First-principles data

When Au2ZnSiS4 (space group I-4) is calculated with DFT-PBEsol (remark: without LO-TO splitting), the highest-frequency Γ mode without LO–TO splitting is 468 1/cm.
When trigonal Mg2Pd3Sb (space group P-3m1) ((0001) biaxial strain, ε_∥ = +2.4%, ε_⊥ = 0) is calculated with r2SCAN+SOC, the DOS within ~0.2 eV of E_F is 0.341 states/eV per atom and the half-trace of the in-plane stress tensor (compression negative) is 5.552 GPa.
We ran r2SCAN+D3(BJ)-ATM+SOC on orthorhombic W3Nb (space group Cmcm) and found that its mean atomic volume is 16.2 Å³/atom.
We ran DFT-r2SCAN on trigonal In2GaSb2As (space group P3m1) (remark: without LO-TO splitting) and found that its highest-frequency Γ mode without LO–TO splitting is 241 1/cm.
We ran DFT-PBEsol on ZrTa2NbB4 (space group Pmm2) and found that its DOS within ~0.2 eV of E_F is 0.239 states/eV per atom, its isotropic shear modulus μ (Hill approximation) is 197.9 GPa, its Young's modulus (Voigt–Reuss–Hill average) is 474.0 GPa, its polycrystalline Poisson's ratio ν (Hill average) is 0.198, its polycrystalline longitudinal sound velocity is 7.062 km s⁻¹ and its transverse wave speed c_T in a polycrystalline solid is 4.335 km s⁻¹.
When rhombohedral LiYOSe (space group R3m) is calculated with DFT-HSE06, the computed electronic band gap is 3.01 eV.
When ScTi2RuN (space group I4/mcm) is calculated with PBEsol+DMFT, the computed electronic band gap is 0.00 eV.
We ran DFT-r2SCAN on tetragonal Au2In3Sn (space group P-4m2) and found that its c-axis resistivity scaling figure of merit (ρ_0λ) is 14.65 10⁻¹⁶ Ω m².
When hexagonal CoMoN2 (space group P63/mmc) (fixed CdMoN2 cell) is calculated with DFT-PBEsol, the magnetization M is 0.72 μB per atom.
We ran HISS on rhombohedral perovskite LaAlO3 and found that its computed electronic band gap is 6.09 eV. Experiment gives it a band gap of 5.6 eV (perovskite).
We ran DFT-r2SCAN on monoclinic Na2MgZrSe4 (space group P2/m) (+0.5% isotropic strain within the (010) plane) and found that its mean atomic volume is 23.2 Å³/atom.
When tetragonal YLaRu2Sn2 (space group P4mm) (fixed CaLaRu2Sn2 cell) is calculated with DFT-PBEsol, the DOS within ~0.2 eV of E_F is 0.738 states/eV per atom, the isotropically averaged Drude plasma energy is 2.659 eV, the ħω_p,ab is 2.768 eV, the ħω_p,c is 2.429 eV, the direction-averaged ρλ is 21.45 10⁻¹⁶ Ω m² and the product of resistivity and electron mean free path in the ab plane is 19.05 10⁻¹⁶ Ω m².